a mean-field microkinetic model on optB88-vdW//rev-vdW-DF2 (worse than guessing on published processes) run on thermal ALD of PtSi on Si-terminated PtSi(011) (axes b < a < c) from PtCl2(CO)2, then Si3H8, doses: 10 Pa for 2 s then 100 Pa for 10 s, with 5 s purges (remark: this model missed its lab check; growth from the precursor alone may be false; the model has no sink for the precursor's carbon, so any that stays limits growth; some by-products' volatility is assumed; saturation is unsure, as dense layers rebuild the surface; self-limited growth; the amount may depend on the film's assumed reach) finished: net Pt gain per ALD cycle at a substrate temperature of 300 °C = 9.9 atoms/nm², net Si gain per ALD cycle at a substrate temperature of 300 °C = 9.8 atoms/nm², net Pt gain per ALD cycle at a substrate temperature of 400 °C = 15 atoms/nm², net Si gain per ALD cycle at a substrate temperature of 400 °C = 15 atoms/nm²